At the r2SCAN level, a Zn atom (with a share of the trapped electrons; neighbours O at 1.97, 2.02 and 2.18 Å; nearest metal Zn at 2.45 Å; 1.6 Å from the defect) at an O vacancy with one H 3.9 Å away (charge -1; as H on metal; the missing O was bonded to 1 Ga and 3 Zn; the metals nearest to the vacant site are Zn at 1.5 Å, Zn at 1.6 Å, Zn at 1.8 Å, Zn at 2.0 Å and Zn at 3.3 Å) in amorphous Ga-Zn oxide (Ga:Zn = 1:2) (remark: a learned potential made the glass; metals trap two of the electrons, and in HSE06 such forms are almost never as stable as charge +1) shows a ns(defect) − ns(no defect) within the same atom's sphere of 0.11.
According to PBE0-D3(BJ)/SMD//B3LYP-D4 with 12 explicit outer waters, the complexation reaction [CrO₂(OH)₂] + C₃H₄O₄ → [CrO₂(C₃H₃O₄)(OH)(H₂O)] in water (ligand, in any protonation state: malonate) (remark: not checked against measurements, and ωB97M-V/SMD's mean absolute error on binding constants is 2.5 log units; a species often fell apart among outer waters; a species may have a lower form) has a log10(Keq) at T = 25 °C of -9.3.
At the r2SCAN level, Al-doped wurtzite CdS (P6₃mc) with 6.25% of the Cd sites replaced by Al (1.2×10²¹ cm⁻³) (ordered neutral dopants, r2SCAN+rVV10 lattice parameters of the pristine host, spin-orbit coupling neglected) (remark: the same calculation in HSE06 missed its lab check) shows a calculated shift in band-gap energy when the undoped host is given as many electrons, balanced by a uniform positive background charge of -0.037 eV, a blue shift of the absorption edge of the undoped host at the same electron concentration in jellium of 1.548 eV, a m*_opt (undoped host + jellium, same electron concentration) of 0.507 m_e and an unscreened plasma energy ħω_p of the undoped host at the same electron density in jellium of 1.84 eV.
At the HSE06 level, a missing Si atom close to the Si₄O₅N₂/Si(001) heterointerface (3.3 Å into the Si from interface 2, at a site bonded to 4 Si) (remark: one site in one model; the carrier is trapped on other atoms nearby; its rebonding leaves an atom further out short of a bond; a broken-symmetry spin state) shows a d_min(Si–Si) across the vacancy, q = -1 of 2.47 Å and a highest Hirshfeld atomic spin density, on Si, q = -1 of 0.64 μ_B.
At the PBEsol on r2SCAN geometries level, amorphous NbN with one added Nb atom (largest-void insertion with ionic relaxation, mean of the per-site values) (remark: the same calculation in r2SCAN missed its lab check; a learned potential made the glass; an estimate, as the glass settled further at some sites; the glass settled further at some sites; other atoms move most in some hops; single hops understate the barrier to diffusion) shows an insertion energy at the transition state of the easiest hop, with respect to bulk Nb of 1.58 eV.
At the transition-state theory on PBEsol level, a single Ti adatom on Ir(110) (remark: the same calculation in r2SCAN+rVV10 missed its lab check on barriers) shows a site-to-site jump frequency per path along the easiest direction at 25 °C of 330000 s⁻¹, a site-to-site jump frequency per path along the easiest direction at 100 °C of 7.8e+06 s⁻¹, a site-to-site jump frequency per path along the easiest direction at 250 °C of 2.8e+08 s⁻¹ and a site-to-site jump frequency per path along the easiest direction at 400 °C of 2.1e+09 s⁻¹.
According to r2SCAN+rVV10, a (001)-oriented polar orthorhombic Hf₀.₅Zr₀.₅O₂ film (space group Pca2_1) between two short-circuited RuAl(110) electrodes (8 cation planes thick, ordered alloy, CsCl-type RuAl strained to fit the film, abrupt single-domain model, polarization counted from cubic fluorite, with 1/2 O added for each outermost cation at its top interface, polarized toward the top interface, at the interface that the polarization points away from) (remark: not checked against measurements) has a film–electrode spacing, measured from the outermost cations to the first electrode plane of 2.72 Å, an interface-plane rumpling on the electrode side of 0.26 Å, an electrode Bader charge (half nearest the interface) of 3.94 e/nm², an average net charge on the film's outermost oxygen atoms from Bader analysis of -1.39 e and a max. height of film O above the film's terminating cation layer of 1.56 Å.
According to G0W0@ωB97X-D3(BJ)//ωB97X-D3(BJ), gaseous AsCl2(NHMe) (name: dichloro(methylamino)arsine) has an electron binding energy of occupied level 1, numbered downward from the highest with degenerate levels taken together of 10.1 eV, an electron binding energy of occupied level 2, numbered downward from the highest with degenerate levels taken together of 10.4 eV, an electron binding energy of occupied level 3, numbered downward from the highest with degenerate levels taken together of 11.2 eV, an electron binding energy of occupied level 4, numbered downward from the highest with degenerate levels taken together of 11.7 eV, an electron binding energy of occupied level 5, numbered downward from the highest with degenerate levels taken together of 12.0 eV and an electron binding energy of occupied level 6, numbered downward from the highest with degenerate levels taken together of 12.8 eV.
According to r2SCAN with semicore states, a Zn atom (bonded to 4 O at 1.95 to 2.05 Å) in In-Ga-Zn oxide (amorphous, 2:1:2 metal atomic ratio) (undefected host, quenched structure no. 7) (remark: such values missed their lab check; a learned potential made the glass) has a ⁶⁷Zn quadrupole coupling constant (C_Q) of 8.2 MHz.
At the HSE06 on r2SCAN geometries level, an In atom (with a share of the trapped electrons; neighbours O at 2.11, 2.16, 2.36, 2.38 and 2.50 Å; nearest metal In at 2.90 Å; 2.1 Å from the defect) at an O vacancy (charge 0; the missing O was bonded to 3 In; nearest metals In at 1.7 Å, In at 2.1 Å, In at 2.5 Å, In at 3.1 Å and In at 3.1 Å) in In-Ga-Zn oxide (amorphous, 4:1:1 metal atomic ratio) (remark: such values missed their lab check, which had only other elements; a learned potential made the glass; it may ionize in a larger cell) shows an indium-115 quadrupolar coupling C_Q of 241 MHz and an electric field gradient asymmetry parameter of 0.66.
At the transition-state theory on RPBE with r2SCAN+rVV10's prefactor level, a single Mg adatom at an A step (with a square microfacet) of Os(0001) (remark: the same calculation in r2SCAN+rVV10 missed its lab check on barriers; only a scale, as the barrier is under 3 kT) shows a terrace hopping rate per path at 25 °C of 1.8e+11 s⁻¹, a terrace hopping rate per path at 100 °C of 3e+11 s⁻¹, a terrace hopping rate per path at 250 °C of 5.6e+11 s⁻¹ and a terrace hopping rate per path at 400 °C of 7.9e+11 s⁻¹.
At the PBEsol level, interstitial B at the Σ5 (210)[001] symmetric tilt grain boundary in CsCl-type NiAl (one B per 0.37 nm² of grain boundary, 0 K tensile test along the boundary normal without Poisson contraction, 88-site bicrystal, smallest width 5.7 Å, boundary separation 14 Å, strain referenced to the pristine bicrystal length, tensile positive) (remark: not fully relaxed) shows a normal stress under 15.75% tensile strain of 13.9 GPa, a normal stress under 16.5% tensile strain of 13.5 GPa, a normal stress under 18% tensile strain of 11.9 GPa, a normal stress under 21% tensile strain of 12.2 GPa and a normal stress under 24% tensile strain of 11.1 GPa.
According to r2SCAN+rVV10, the reaction O-InMe2* + tBuOH → O-InMe(OtBu)* + CH4 (co-reactant's ligand exchange; following O-H* + InMe3 → O-InMe2* + CH4; the grafted In is bonded to one O and one OH of the surface) on α-cristobalite SiO2(101) with 4.9 single silanols per nm² (1.63 nm² cell) (remark: charges from the smooth valence density) has a q_Bader(reacting In) at the TS of 1.64 e and a q_Bader(reacting C) at the TS of -0.43 e.
According to r2SCAN ΔSCF, the phosphorus-calcium pair (PN–CaGa) in wurtzite gallium nitride (P6₃mc) (charge +1, atom: Ga with 3 N at 1.86 to 2.09 Å and 1 P at 2.16 Å, 2.2 Å from the defect) (remark: such values missed their lab check, which had only other elements) has a Ga 2p binding energy shift with respect to the pristine bulk of 0.94 eV, an initial-state term of ΔEB(Ga 2p) (defective minus perfect crystal) of 1.29 eV and a final-state contribution to the Ga 2p core-level shift relative to the perfect crystal of -0.35 eV.
According to r2SCAN+rVV10, one Ga atom on a free-standing 1H-MoTe₂ sheet with an O impurity on one Te site of the upper surface (at the saddle point for penetration through the sheet) has a z − z_mid, with z_mid the mid-plane of the sheet of -2.42 Å, a net atomic charge of Ga from Bader analysis of 0.34 e, a Ga magnetic moment (Hirshfeld) of 0.03 μ_B, a net spin magnetization of 1 μ_B, a minimum Ga–Te separation of 2.50 Å and a minimum Ga–Mo separation of 2.74 Å.
At the optB88-vdW//rev-vdW-DF2 level, the reaction 1/2 [ScBr3]2(g) + 4 SiHCl3(g) → ScSi(s) + 3 SiBrCl3(g) + 1/2 H2(g) + 3 HCl(g) (remark: this method missed its lab check, putting depositions too far uphill) shows a reaction energy without zero-point or thermal corrections of 4.11 eV, a ΔrG at 200 °C, pi = 1 bar for every gas of 3.00 eV, a ΔrG at 300 °C, pi = 1 bar for every gas of 2.79 eV and a ΔrG at 400 °C, pi = 1 bar for every gas of 2.58 eV.
According to r2SCAN, a Zn atom (bonded to 5 O; 3.85 Å from the defect) at an O vacancy holding one H (charge +1; as H on metal; the missing O was bonded to 4 In; nearest metals In at 1.9 Å, In at 2.1 Å, In at 2.4 Å, In at 2.6 Å and In at 3.3 Å) in a-InZnO (In:Zn = 2:1) (remark: such values missed their lab check; a learned potential made the glass; the sign means little, as η is near 1) has a ⁶⁷Zn quadrupole coupling constant (C_Q) of 18.6 MHz and an electric field gradient asymmetry parameter of 0.95.
At the LAK on r2SCAN geometries level, an O atom (bonded to 3 In; 3.14 Å from the defect) at interstitial H (charge -1; as a hydroxyl; nearest metals Zn at 2.4 Å, In at 2.6 Å, In at 2.9 Å, In at 3.0 Å and In at 3.0 Å) in a-InZnO (In:Zn = 5:1) (remark: such values missed their lab check; a learned potential made the glass; the structure isn't a minimum in HSE06; it may ionize in a larger cell; metals trap two of the electrons, and in HSE06 such forms are almost never as stable as charge +1; includes a lasting rearrangement of the glass) shows a ¹⁷O quadrupolar coupling constant C_Q of 4.87 MHz.
At the DD-r2SCAN level, an antimony dopant on a gallium site (SbGa) in monoclinic gallium oxide (Ga site with O coordination number 6 and average bond distance 2.00 Å, supercell moment 1 μB for charge +1, 0 μB for charge 0) (remark: one charge is never the lowest (negative U); such values missed their lab check) shows a vertical emission energy for recombination of a conduction band electron with the defect in charge state +1 of 0.25 eV and a vertical photoionisation energy for electron release from charge state 0 of 2.79 eV.
According to r2SCAN, the germanium-germanium pair (GeSi–GeSi) in beta-silicon nitride (P6₃/m) (total magnetic moment 1 μB for q = -1 and 0 μB for q = -2, metastable configuration at q = -2) (remark: one charge is never the lowest (negative U); such values missed their lab check) has a structural relaxation energy of the q = -1 state from the atomic positions of the q = -2 state of 1.56 eV, a HR factor, q = -1, starting at the q = -2 geometry of 40, an effective vibrational quantum ħΩ at charge -1 along the generalized coordinate Q between charge states -1 and -2 of 36 meV, a structural relaxation energy of the q = -2 state from the atomic positions of the q = -1 state of 1.24 eV, a HR factor, q = -2, starting at the q = -1 geometry of 28 and an effective vibrational quantum ħΩ at charge -2 along the generalized coordinate Q between charge states -1 and -2 of 39 meV.
At the PBEsol level, diffusion of the Mo_W-V_W complex in tungsten (Im3̄m) (path: the lowest for long-range travel) shows a diffusion barrier of 1.74 eV.
At the RPBE on rescaled r2SCAN geometries level, interstitial F in Zr (P63/mmc) (most stable site, F next to 6 Zr, F taken from HF with release of H2) (remark: not checked against measurements) shows a solution energy E_sol excluding zero-point energy of -0.61 eV and an E_sol incl. r2SCAN ZPE of -0.66 eV.
At the PBE0-D3(BJ)/SMD//B3LYP-D4 level, the aqueous cleavage of the Si-C bond of Si(OH)2F-CH2SiH3 (a cluster model of SiC or SiCO) by OH⁻ with N(CH3)4⁺ (explicit solvation by 3 extra waters, 1 molar etchant in preassociated form, associative channel) (remark: this method missed its lab check) shows a ΔG‡(25 °C, largest rise from reactants or any earlier minimum) of 118.5 kJ mol⁻¹ and a common logarithm of the transition-state theory (TST) rate per bond per second with 1 molar pre-associated etchant at 25 °C of -8.0.
At the HSE06 on r2SCAN geometries level, an O atom (bonded to 4 Zn; 2.75 Å from the defect) at an O vacancy holding one H (charge -1; as H on metal; the missing O was bonded to 1 In and 3 Zn; nearest metals Zn at 1.3 Å, In at 2.0 Å, Zn at 2.1 Å, Zn at 2.3 Å and Zn at 3.1 Å) in a-InZnO (In:Zn = 1:3) (remark: such values missed their lab check; a learned potential made the glass; it may ionize in a larger cell; metals trap two of the electrons, and in HSE06 such forms are almost never as stable as charge +1) shows a ¹⁷O quadrupolar coupling constant C_Q of 1.42 MHz.